Computed values

HSE predicts that a Mo dopant on a Zr site (Mo_Zr) in monoclinic ZrO2 [P2_1/c] (lowest formation energy configuration for each q) (remark: the supercell may bias an open shell's anisotropy; not checked against measurements) has a lowest of the three principal elastic dipole components, charge +1, Fermi level pinned to the VBM (positive = lattice dilation) of -10.5 eV, a middle principal elastic dipole moment at charge +1, Fermi level at VBM (sign convention: positive expands the crystal) of -6.4 eV and a highest principal component of the elastic dipole tensor, P_max (charge state +1, Fermi level at the valence band maximum, positive for expansion of the host) of -2.7 eV. r²SCAN gives MgZnO2:Al (space group Pmc2₁) with Al substituting 6.25% of Mg, [Al_Mg] = 1.3×10²¹ cm⁻³ (ordered alloy supercell, periodic charge-neutral doping, pristine r2SCAN lattice constants, SOC not included) (remark: the same calculation in HSE06 missed its lab check) a calculated doping-induced band gap change between the host-like band edges of -0.054 eV.